Computed values

Q: What does MACE-MPA-0 (machine-learned potential) give for SrTi2SnO6 in P4/mmm?
A: The bulk modulus is 179 GPa.

Task: estimate the PBEsol result for W2AlN in P63/mmc, No. 194.
Answer: ΔEf -0.10 eV/atom

Task: estimate the PBE result for Fe2Co3Ni3 in P-4m2, No. 115.
Answer: volume 11.1 Å3/atom

Q: What does PET-OMat-S (machine-learned potential) give for Mg2Mn2N in P4/mmm, No. 123 (remark: not the ground state)?
A: The volume is 14.2 Å3/atom.